First-principles data

compound & system & theory & result \\
\hline
gas-phase ligand exchange Ti(N(CH3)2)3Cp + AlCl3 → Ti(N(CH3)2)2CpCl + Al(N(CH3)2)Cl2 & - & ωB97X-D3(BJ) & Ti-N distance (reacting bond in the first reactant) 1.91 Å; Ti-N Mayer bond order (reacting bond in the first reactant) 1.00; Hirshfeld charge on the Ti in the first reactant 0.44 e; Al-Cl distance (reacting bond in the second reactant) 2.07 Å; Al-Cl Mayer bond order (reacting bond in the second reactant) 1.27; Hirshfeld charge on the Al in the second reactant 0.54 e \\
TiF$_3$-NH$_2$ cluster (model of an oxidised titanium nitride surface) at the second transition state of aqueous Ti-N cleavage by HF & 3 further explicit waters, etchant at 1 mol/L, a path on which the metal first binds the new group; at this point: Ti-N breaks & B3LYP-D4/C-PCM & Ti-N distance (bond to the leaving group) 3.037 Å; magnitude of the imaginary frequency 126 cm-1 \\
product complex of Ti(N(CH$_3$)$_2$)4 + H$_2$O$_2$ → Ti(N(CH$_3$)$_2$)3(OOH) + HN(CH$_3$)$_2$ (gas-phase protolysis) & in the singlet electronic state & ωB97X-D3(BJ) & Ti-N distance (bond that the reaction breaks) 3.52 Å; Ti-N Mayer bond order (bond that the reaction breaks) 0.04; H-O distance (bond that the reaction breaks) 3.03 Å; H-O Mayer bond order (bond that the reaction breaks) 0.00; Ti-O distance (bond that the reaction forms) 1.89 Å; Ti-O Mayer bond order (bond that the reaction forms) 1.34 \\